Computed values

Zr5Ge3N (P63/mcm) by r²SCAN => electron–phonon coupling constant λ 0.40, relative contribution of the three lowest phonon branches to λ 20 %, superconducting critical temperature T$_{c}$ 0.33 K, anisotropic superconducting transition temperature 0.34 K, critical temperature T$_{c}$ estimated with McMillan's equation 0.38 K, superconducting transition temperature from the Allen–Dynes formula 0.39 K
B2 LaIn by r²SCAN => electron–phonon coupling constant λ 0.25, relative contribution of the three lowest phonon branches to λ 72 %, superconducting critical temperature T$_{c}$ 0.00 K, anisotropic superconducting transition temperature 0.00 K, γ (with electron-phonon mass enhancement) 2.5 mJ/(K² mol of formula units), sum of the spin-up and spin-down DOS at the Fermi energy 0.42 per eV per atom